Simulation summary

compound  symmetry  system  functional  remark  formation energy [eV/atom]
Rh-Ni-Cu-Al compound RhNiCu3Al5  P4mm  -  r²SCAN+rVV10  -  -0.50
manganese gold nitride (Mn3AuN)  P-4m2  -  OFR2  doubtful: it includes the strain energy of another functional's geometry  -0.37
Hf3SnSe8  R-3m  -  rev-vdW-DF2  -  -1.05
AgCuZnSnSe4  C2  chemically ordered, C2  DFT (r2SCAN)  -  -0.45
yttrium scandium gallium oxide (Y2ScGaO6)  R-3  -  DFT (r2SCAN)  -  -3.40
lead zinc sulfide (Pb3ZnS4)  P4/mmm  -  DFT-PBEsol  -  -0.47
Ge7Si  P-4m2  -  LAK  -  0.02
rubidium potassium gold phosphide (RbKAuP)  P21/m  -  DFT (LDA)  doubtful: it includes the strain energy of another functional's geometry  -0.48
Ni3SbI3  Pm  -  PET-OMat-S (machine-learned potential)  -  -0.05
KCaTa2O6  Cmmm  -  TPSS  doubtful: it includes the strain energy of another functional's geometry  -2.79
SnGe2SiSe8  P-4  -  MACE-MPA-0 (machine-learned potential)  -  -0.32
iridium nickel germanide (IrNi3Ge2)  P3m1  -  DFT (r2SCAN)  doubtful: it includes the strain energy of another functional's geometry  -0.18
Ta3W2Ru3  Imm2  -  N12  doubtful: it includes the strain energy of another functional's geometry  0.00
potassium lutetium telluride (KLuTe2)  P63/mmc  -  MACE-MPA-0 (machine-learned potential)  -  -1.37
Ta-Nb-Au compound Ta2Nb3Au  Cmmm  -  hybrid DFT (HSE06)  -  -0.03
tungsten cobalt germanide (WCoGe)  Pnma  -  DFT-PBEsol  -  -0.08
scandium hafnium tantalum carbide (ScHf2TaC4)  P2/m  -  DFT (r2SCAN)  -  -1.01
MgMn2Pt9  P4/mmm  -  DFT-PBEsol  -  -0.41
hafnium zirconium tin oxide (HfZr3SnO10)  R3m  -  DFT (r2SCAN)  -  -3.34
NaCaClBr2  Cmcm  -  PET-MAD-S 1.6 (machine-learned potential)  -  -2.30
BaSr2CaHf2Ti2O12  R3m  -  DFT-PBEsol  -  -3.35
Hf2Sn2S7Se  P3m1  -  DFT (LDA)  doubtful: it includes the strain energy of another functional's geometry  -1.07
cobalt sulfoantimonide  P21/c  -  DFT-PBEsol  -  -0.46
Cd2SnGeP2As2  C2  -  PET-OMat-S (machine-learned potential)  -  -0.10
lead mercury zinc selenide (Pb2Hg2ZnSe5)  I-4m2  -  DFT-PBEsol  -  -0.27
Ge5SSe4  I4/m  -  DFT (r2SCAN)  -  -0.14
Ti2IrPtNi2Ga2  P-4m2  -  PET-OMat-S (machine-learned potential)  -  -0.65
Ta2PtSi2  Immm  -  DFT (r2SCAN)  -  -0.65
SmAg2Ge2  I4/mmm  -  DFT (r2SCAN)  -  -0.43
Ag3SF2  Immm  -  hybrid DFT (HSE06)  doubtful: it includes the strain energy of another functional's geometry  -0.73
In7P3AsSb3  Imm2  -  OFR2  doubtful: it includes the strain energy of another functional's geometry  -0.03
NpB2Si  R-3m  -  PET-OMat-S (machine-learned potential)  -  0.31